YIrSi3(100) surface (I4mm) (8.3-Å-thick slab) was studied in HSE, where its density of states N(E) averaged over approximately EF ± 0.2 eV equals 0.322 states/eV per atom.

Within GGA-PBEsol, MgRh4Zn3(11-20) surface (R-3m) (10.6-Å-thick slab) is found to have a density of states N(E) averaged over approximately EF ± 0.2 eV of 0.952 states/eV per atom.

A (11-20) film of Ni3GeSi (about 8 Å thick (on the ordered crystal's own axes), with V for the outermost Ge) was studied in r²SCAN, where its density of states N(E) averaged over approximately EF ± 0.2 eV equals 0.646 states/eV per atom, its spin polarisation of the electronic states near the Fermi level equals 13.68 % and its largest single-site spin moment (m_max) equals 1.913 μB.

Within GGA-PBEsol, FePt5Zn4(110) surface (P4/mmm) (7.9-Å-thick slab) is found to have a density of states N(E) averaged over approximately EF ± 0.2 eV of 0.495 states/eV per atom, a spin polarisation of the electronic states near the Fermi level of -37.43 % and a largest single-site spin moment (m_max) of 3.122 μB.

FeCo5Pd(11-20) surface (R3m) (3.8-Å-thick slab) was studied in GGA-PBEsol, where its density of states N(E) averaged over approximately EF ± 0.2 eV equals 1.314 states/eV per atom, its spin polarisation of the electronic states near the Fermi level equals -72.98 % and its largest single-site spin moment (m_max) equals 2.918 μB.

Within HSE, NbAu2(11-20) surface (P6/mmm) (6.9-Å-thick slab) is found to have a density of states N(E) averaged over approximately EF ± 0.2 eV of 0.653 states/eV per atom.

FeCoAl2(110) surface (Fm-3m) (6.0-Å-thick slab) was studied in GGA-PBEsol, where its density of states N(E) averaged over approximately EF ± 0.2 eV equals 1.203 states/eV per atom, its spin polarisation of the electronic states near the Fermi level equals -63.05 % and its largest single-site spin moment (m_max) equals 1.767 μB.

Within r²SCAN, La4Y4Sc (I4/mmm) is found to have a density of states N(E) averaged over approximately EF ± 0.2 eV of 1.653 states/eV per atom, a G_Hill of 16.31 GPa, an E_Hill of 42.00 GPa, a C11 of 60.30 GPa, a C12 of 10.61 GPa and a C13 of 26.96 GPa.

VPt4Pd2(100) surface (C2/m) (8.6-Å-thick slab) was studied in r²SCAN, where its density of states N(E) averaged over approximately EF ± 0.2 eV equals 1.110 states/eV per atom.

Within PBEsol+D3, InBP2 (P3m1) is found to have a density of states N(E) averaged over approximately EF ± 0.2 eV of 0.136 states/eV per atom.

Within r2SCAN+D3(BJ), a 2D sheet of Bi3S4 (R-3m) (1L) is found to have a density of states N(E) averaged over approximately EF ± 0.2 eV of 0.311 states/eV per atom.

Within r²SCAN, Ta4Rh5(100) surface (I4/mmm) (16.8-Å-thick slab) is found to have a density of states N(E) averaged over approximately EF ± 0.2 eV of 0.774 states/eV per atom.

Within TASK, the (100) surface of NbGeAs (P4/nmm) (10.7 Å film) is found to have a density of states N(E) averaged over approximately EF ± 0.2 eV of 0.450 states/eV per atom.

The (100) surface of Zr4RhGe (I422) (13.1 Å film) was studied in HISS+SOC, where its density of states N(E) averaged over approximately EF ± 0.2 eV equals 0.693 states/eV per atom.

HfZr2(10-10) surface (P6/mmm) (4.3-Å-thick slab) was studied in HSE, where its density of states N(E) averaged over approximately EF ± 0.2 eV equals 0.939 states/eV per atom.

Y2Al3Si2(100) surface (C2/m) (19.8-Å-thick slab) was studied in r2SCAN+D3(BJ), where its density of states N(E) averaged over approximately EF ± 0.2 eV equals 0.399 states/eV per atom.